Calculated properties

gas-phase ligand exchange between ScCl3 and In(CH3)3 to form Sc(CH3)Cl2 and In(CH3)2Cl by PBE0-D3(BJ)//ωB97X-D3(BJ) (remark: not checked against measurements) -> enthalpy change of the reaction at 298 K 52.8 kJ/mol
gas-phase ligand exchange between ScBr3 and GeH4 to form ScHBr2 and GeH3Br by ωB97M-V//ωB97X-D3(BJ) (remark: not checked against measurements) -> enthalpy change of the reaction at 298 K 141.4 kJ/mol, ΔG_rxn (100 °C, 1 bar) 129.7 kJ/mol, ΔG_rxn (200 °C, 1 bar) 125.7 kJ/mol, ΔG_rxn (300 °C, 1 bar) 121.6 kJ/mol, ΔG_rxn (400 °C, 1 bar) 117.2 kJ/mol
the gas-phase abstraction Si(CH3)4 + Cl → Si(CH2)(CH3)3 + HCl by ωB97M-V//ωB97X-D3(BJ) -> enthalpy change of the reaction at 298 K -6.4 kJ/mol, ΔG_rxn (100 °C, 1 bar) -26.5 kJ/mol, ΔG_rxn (200 °C, 1 bar) -31.7 kJ/mol, ΔG_rxn (300 °C, 1 bar) -36.9 kJ/mol, ΔG_rxn (400 °C, 1 bar) -42.0 kJ/mol
gas-phase silylation Pt(MeCp)(CH3)3 + SiHCl3 → Pt(SiCl3)(MeCp)(CH3)2 + CH4 by ωB97M-V//ωB97X-D3(BJ) (remark: not checked against measurements) -> enthalpy change of the reaction at 298 K -157.0 kJ/mol, ΔG_rxn (100 °C, 1 bar) -143.5 kJ/mol, ΔG_rxn (200 °C, 1 bar) -139.3 kJ/mol, ΔG_rxn (300 °C, 1 bar) -135.0 kJ/mol, ΔG_rxn (400 °C, 1 bar) -130.6 kJ/mol
gas-phase oxidative addition Cu(hfac) + HCl → CuH(hfac)Cl, hfac: hexafluoroacetylacetonate by r2SCAN-D4//ωB97X-D3(BJ) (remark: the same calculation in ωB97M-V missed its lab check on transition metals' reaction enthalpies; a species has a lower, rearranged form; a species is a high-lying triplet, not what would really form) -> enthalpy change of the reaction at 298 K 78.2 kJ/mol
gas-phase ligand exchange Rh(EtCp)(chd) + AlH3 → RhH(chd) + AlH2(EtCp), chd: 1,3-cyclohexadiene by PBE0-D3(BJ)//ωB97X-D3(BJ) (remark: not checked against measurements) -> enthalpy change of the reaction at 298 K 147.5 kJ/mol
the gas-phase protolysis BCl2NH2 + NH3 → BCl(NH2)2 + HCl by CCSD(T)//ωB97X-D3(BJ) -> enthalpy change of the reaction at 298 K -15.2 kJ/mol
reaction of TiBr3Cl with HCl to form TiBr2Cl2 and HBr in the gas phase by PW6B95-D3(BJ)//ωB97X-D3(BJ) (remark: the same calculation in ωB97M-V missed its lab check on transition metals' reaction enthalpies) -> enthalpy change of the reaction at 298 K 1.6 kJ/mol